Computed values

1. TiY2N2 (space group P21/m, #11): DFT-r2SCAN net magnetic moment 0.0 μB per atom
2. Zr2FeZn (space group Fm-3m): DFT-PBEsol net magnetic moment 0.1 μB per atom
3. Sn3In2RuNb (space group Pmm2, #25): DFT-r2SCAN net magnetic moment 0.0 μB per atom
4. Ga2HgS2 (space group P63/mmc, #194): r2SCAN+rVV10 net magnetic moment 0.0 μB per atom
5. CrZnF4 (space group P2/c, #13): r2SCAN+U net magnetic moment 0.0 μB per atom
6. AgGeF3 (space group P21/c, #14): r2SCAN+rVV10 net magnetic moment 0.0 μB per atom
7. OsTlO3 (space group P63/mmc, #194): DFT-r2SCAN net magnetic moment 0.0 μB per atom
8. NiZnLa2S5 (space group Ima2, #46): r2SCAN+rVV10 net magnetic moment 0.0 μB per atom
9. PtGaSi2 (space group P-3m1): DFT-r2SCAN net magnetic moment 0.0 μB per atom
10. CaF2 (space group P42/mnm, #136): DFT-r2SCAN net magnetic moment 0.0 μB per atom
11. Be3HgO4 (space group P-62c, #190): r2SCAN+rVV10 net magnetic moment 0.0 μB per atom
12. YGeO3 (space group Pnma, #62): DFT-r2SCAN net magnetic moment 0.0 μB per atom
13. NbTc2 (space group I4/mmm): DFT-r2SCAN net magnetic moment 0.0 μB per atom
14. Sc2Zn3LiS6 (space group P3m1, #156): r2SCAN+rVV10 net magnetic moment 0.0 μB per atom
15. TiAlS3 (space group Cm, #8): r2SCAN+rVV10 (remark: the magnetic order is undecided) net magnetic moment 0.1 μB per atom
16. PtRh2La3 (space group P63/mcm, #193): DFT-r2SCAN net magnetic moment 0.0 μB per atom